DFT results

RbMnVO4 (P6_3) by r2SCAN+U -> elastic constant C11 54.4 GPa, elastic constant C12 30.2 GPa, elastic constant C13 22.9 GPa, elastic constant C33 42.1 GPa, elastic constant C44 13.2 GPa
barium tellurate (I4_1/a) by DFT (r2SCAN) -> Ba 5p electron count per atom (filled states) 5.9, occupied Ba 5p band centre relative to the VBM -9.45 eV, Te 5s electron count per atom (filled states) 0.6, occupied Te 5s band centre relative to the VBM -7.63 eV, Te 5p electron count per atom (filled states) 1.4, occupied Te 5p band centre relative to the VBM -3.73 eV
In3SnBr5 (P2_12_12_1) by r2SCAN+rVV10 -> In 5s electron count per atom (filled states) 1.9, occupied In 5s band centre relative to the VBM -2.67 eV, In 5p electron count per atom (filled states) 0.9, Sn 5s electron count per atom (filled states) 1.9, occupied Sn 5s band centre relative to the VBM -5.55 eV, Sn 5p electron count per atom (filled states) 1.5
Ti3AuCN (P-3m1) by DFT (r2SCAN) -> spectral reflectance R(λ) at 450 nm 51 %, spectral reflectance R(λ) at 550 nm 53 %, spectral reflectance R(λ) at 633 nm 54 %, spectral reflectance R(λ) at 650 nm 54 %